silicon, Ga(Si)-Al(Si) associate, charge -1, spin 1/2, about C3v symmetry, nucleus: Si with 3 Si at 2.34 to 2.36 Å and 1 Ga at 2.37 Å, 2.37 Å from the atom with the most spin, mean of 3 alike by DD-PBE0 on HSE06 geometries (remark: the isotropic part lacks core polarization) -> ²⁹Si Fermi contact term -3.48 MHz, anisotropic part b of the silicon-29 hyperfine interaction (where A∥ = a + 2b) -3.01 MHz
anation of [Al(H2O)6]³⁺ by C3H6NO2⁻ in aqueous medium to yield [Al(C3H7NO2)(OH)(H2O)4]²⁺ and H2O, ligand, in any protonation state: L-alaninate by ωB97M-V/SMD//B3LYP-D4 with 12 explicit outer waters (remark: this method missed its lab check; the method's mean absolute error on like measurements is 1.8 log units) -> base-10 logarithm of the binding constant K at 25 °C 6.3, standard reaction Gibbs energy at 25 °C -35.9 kJ/mol
Ca5Hg3 (space group I4/mcm), r2SCAN structure by HSE06 + Boltzmann transport with a constant relaxation time (remark: the same calculation in r2SCAN missed its lab check on Hall coefficients for a constant mean free path) -> low-field ordinary Hall constant at 295 K for a field applied along the a direction (positive if hole-like) -1.82 ×10⁻¹⁰ m³/C, normal Hall coefficient at 295 K in a weak magnetic field parallel to c (negative for n-type conduction) -3.65 ×10⁻¹⁰ m³/C, directionally averaged low-field Hall coefficient R0 at T = 295 K -2.43 ×10⁻¹⁰ m³/C
HCO adsorbed on Si-terminated MnP-type RhSi(011) (axes b < a < c) by r2SCAN+rVV10//rev-vdW-DF2 (remark: the same calculation in rev-vdW-DF2 missed its lab check) -> formation energy relative to CH4(g), H2O(g) and H2(g) 1.56 eV
m-HfO2 (-111) slab in vacuum (P21/c, 5 cation layers), double-sided NH3 adsorption, 1 per side per 44 Å² cell by r2SCAN+rVV10 (remark: not checked against measurements) -> effective coordination number (ECoN) of cation layer 1, counted from the surface (average of the two surfaces) 6.2, effective coordination number (ECoN) of cation layer 2, counted from the surface (average of the two surfaces) 6.8, effective coordination number (ECoN) of cation layer 3, counted from the surface (average of the two surfaces) 6.8
SiH3SiH2 adsorbed on the (10-12) facet of TaSi2 with Si as the terminating layer by RPBE//rev-vdW-DF2 (remark: the same calculation in rev-vdW-DF2 missed its lab check) -> E_form using SiH4 gas and H2 gas as references -0.46 eV
the reaction Ru(Me-amd)2(CO)2* → Ru(Me-amd)2(CO)* + CO* on Ru(10-15), Me-amd: N,N'-dimethylacetamidinate by RPBE//rev-vdW-DF2 (remark: DFT didn't follow the whole path) -> forward activation barrier from the adsorbed reactant 0.49 eV, TS energy vs. gas-phase reactant -1.39 eV
α-PbO2-type TiO2 with 1 La for Ti and 1 Cl for O in 8 formula units, lowest arrangement found, stress-free by r2SCAN+rVV10 (remark: this method missed its lab check; the α-PbO2-type cell is partly reconstructed; these methods wrongly put other TiO2 phases below rutile; the α-PbO2-type cell's phonons weren't tested) -> ΔE_tot w.r.t. the rutile-type phase 9.0 meV per formula unit